Calculated properties

According to PBEsol ΔSCF on HSE06 geometries, a Si atom (bonded to 1 H at 1.49 Å, 1 O at 1.62 Å and 2 Si at 2.30 to 2.32 Å; bonded to the added H; 2.6 Å into the Si from the interface) at a regular Si-Si bond with added 2 H (charge 0; 0.6 Å into the Si from the interface) in a stack of structural model 3 of SiO2 on (001)-oriented Si (remark: atoms' shifts narrowly missed their lab check; one small model of the interface; atoms move off their sites; a lower structure may be missing; the frozen core made Si's shifts 12% too large in test molecules) has a Si 2p XPS chemical shift from the mean binding energy inside the defect-free silicon of 0.67 eV, an initial-state contribution to the Si 2p core-level shift relative to the mean line position inside the defect-free Si of 0.11 eV and a final-state shift ΔEFS(Si 2p) from the mean line inside defect-free Si of 0.56 eV.
According to HSE06 ΔSCF on r2SCAN geometries, substitutional Al adjacent to substitutional Zn in c-silicon (charge -1, atom: Si with 1 Zn at 2.32 Å and 3 Si at 2.33 to 2.37 Å, 2.3 Å from the defect) (remark: such values missed their lab check; one k-point can split like atoms by about 0.3 eV; the frozen core may make Si's shifts 10 to 20% too large) has a ΔEB(Si 2p) relative to the perfect crystal of -0.87 eV.
At the PBEsol ΔSCF on HSE06 geometries level, a Si atom (bonded to 4 O at 1.58 to 1.89 Å; 3.2 Å from the defect's centre; 2.3 Å into the amorphous SiO2 from the interface at the C face (000-1) of 4H-SiC) at an O vacancy (charge +2; 3.8 Å into the amorphous SiO2 from the interface at the C face (000-1) of 4H-SiC) in a stack of SiO2 on the {0001} faces of 4H-SiC (remark: atoms' shifts narrowly missed their lab check; one small model of the interface; atoms move off their sites; a final state kept from drawing electrons into an empty level; the frozen core made Si's shifts 12% too large in test molecules; includes this model's interface dipole) shows a Si 2p binding energy minus its average over interior sites of the 4H-SiC without the defect of 3.91 eV, a silicon 2p chemical shift excluding final-state screening, referred to the average photoemission line inside the defect-free SiC (4H polytype) of 2.87 eV and a screening contribution to the Si 2p binding-energy shift, referenced to the average peak position inside the 4H-SiC without the defect of 1.04 eV.
At the HSE06 ΔSCF level, a Si atom (bonded to 3 O at 1.61 to 1.64 Å and 1 Si at 2.38 Å; 1.1 Å from the defect's centre; 4.1 Å into the amorphous SiO2 from the interface) at an O vacancy (charge 0; 4.7 Å into the amorphous SiO2 from the interface) in a stack of film of SiO2 on (110) Si0.75Ge0.25 fully strained to Si (remark: atoms' shifts narrowly missed their lab check; one small model of the interface; the frozen core made Si's shifts 12% too large in test molecules) shows a defect-induced shift in the Si 2p binding energy of the same atom of -0.65 eV.